## VMoSi2 in Pmm2
r2SCAN results
V/N: 13.9 Å^3/atom